Calculated properties

r²SCAN-D4//ωB97X-D3(BJ) gives the gas-phase reaction WCl5 + cyclo[CH2SiH2CH2SiH2] → W(CH2SiH2CH2SiH2Cl)Cl4 (second reactant: a molecular model of a carbosilane ring of two Si; surface modeled: a low-k organosilicate) (remark: not checked against measurements; strong spin-orbit coupling is left out) a reaction enthalpy ΔH$_{r}$ (298 K) of -105.3 kJ/mol. CCSD(T)//PBE0-D3(BJ) gives the gas-phase reaction CH3N(CH3)CH2CHNCH3 → HN(CH3)2 + CH3NCCH2 (remark: not checked against measurements) a heat of reaction, ΔH, at 298 K of 101.2 kJ/mol. r²SCAN-D4//PBE0-D3(BJ) gives the gas-phase reaction PtMe2(cod) + SiH4 → PtHMe(cod) + SiH3Me (cod: 1,5-cyclooctadiene) (remark: not checked against measurements) a ΔrH(298 K) of -34.9 kJ/mol. CCSD(T)//ωB97X-D3(BJ) gives the gas-phase proton-transfer reaction InF$_{3}$ + HI → InF$_{2}$I + HF a reaction enthalpy ΔH$_{r}$ (298 K) of -98.0 kJ/mol. PW6B95-D3(BJ)//ωB97X-D3(BJ) predicts that gas-phase Si$_{2}$H$_{6}$ activation by Ni(PF$_{3}$)$_{3}$ through oxidative addition to yield Ni(SiH$_{3}$)$_{2}$(PF$_{3}$)$_{3}$ (remark: the same calculation in ωB97M-V missed its lab check on transition metals' reaction enthalpies) has a reaction enthalpy ΔH$_{r}$ (298 K) of -64.6 kJ/mol. r²SCAN-D4//PBE0-D3(BJ) gives the gas-phase reaction CH3C(O)CHCO → OCCHCO + CH3 (remark: not checked against measurements) a heat of reaction, ΔH, at 298 K of 316.8 kJ/mol. ωB97M(2)//PBE0-D3(BJ) predicts that the gas-phase reaction CFCOH → CFCO + H has a heat of reaction, ΔH, at 298 K of 276.2 kJ/mol. r²SCAN+rVV10//PBE0-D3(BJ) predicts that the gas-phase reaction MoOI4 → MoI4 + O (remark: not checked against measurements) has a heat of reaction, ΔH, at 298 K of 477.9 kJ/mol. ωB97M-V//ωB97X-D3(BJ) predicts that the gas-phase ligand exchange Cu(Me-amd) + Zn(C2H5)2 → Cu(C2H5) + Zn(Me-amd)(C2H5) (Me-amd: N,N'-dimethylacetamidinate) (remark: not checked against measurements) has a reaction enthalpy ΔH$_{r}$ (298 K) of -28.5 kJ/mol, a ΔG$_{rxn}$ (100 °C, 1 bar) of -25.4 kJ/mol, a ΔG$_{rxn}$ (200 °C, 1 bar) of -24.3 kJ/mol, a ΔG$_{rxn}$ (300 °C, 1 bar) of -23.2 kJ/mol and a ΔG$_{rxn}$ (400 °C, 1 bar) of -22.1 kJ/mol. r²SCAN-D4//ωB97X-D3(BJ) gives the gas-phase oxidative addition Ru(acac)2(CO) + H2 → RuH2(acac)2(CO) (acac: acetylacetonate) (remark: the same calculation in ωB97M-V missed its lab check on transition metals' reaction enthalpies; a species has a lower, rearranged form) a reaction enthalpy ΔH$_{r}$ (298 K) of 11.0 kJ/mol. r²SCAN-D4//PBE0-D3(BJ) predicts that the gas-phase reaction Ti(N(CH3)2)3Cp → Ti(CH3NCH2)(N(CH3)2)Cp + HN(CH3)2 (remark: not checked against measurements) has a heat of reaction, ΔH, at 298 K of 162.7 kJ/mol. PBE0-D3(BJ)//ωB97X-D3(BJ) predicts that the ligand redistribution MoBr$_{4}$(g) + Si$_{2}$H$_{6}$(g) → MoHBr$_{3}$(g) + SiH$_{3}$SiH$_{2}$Br(g) (remark: not checked against measurements) has a reaction enthalpy ΔH$_{r}$ (298 K) of 35.1 kJ/mol. r²SCAN-D4//ωB97X-D3(BJ) gives the gas-phase insertion pathway from SiH$_{2}$Cl$_{2}$ + SiH$_{2}$ to SiH$_{3}$SiHCl$_{2}$ a reaction enthalpy ΔH$_{r}$ (298 K) of -249.8 kJ/mol. PBE0-D3(BJ) gives the gas-phase reaction VCl4 + NH3 → VCl3(NH2) + HCl (remark: not checked against measurements) a ΔrH(298 K) of 30.6 kJ/mol and a reaction entropy at a temperature of 298 K and a pressure of 1 bar of 16 J/(mol K). ωB97M(2)//PBE0-D3(BJ) predicts that the gas-phase reaction Pt(MeCp)Me3 + HF → Pt(MeCp)Me2F + CH4 (remark: not checked against measurements) has a ΔrH(298 K) of 8.3 kJ/mol. ωB97M-V//PBE0-D3(BJ) predicts that the gas-phase reaction CdMe2 + HF → CdMeF + CH4 (remark: not checked against measurements) has a ΔrH(298 K) of -86.1 kJ/mol, a Δ$_{r}$G (298 K, 1 bar) of -84 kJ/mol, a Δ$_{r}$G (500 K, 1 bar) of -83 kJ/mol and a Δ$_{r}$G (700 K, 1 bar) of -82 kJ/mol.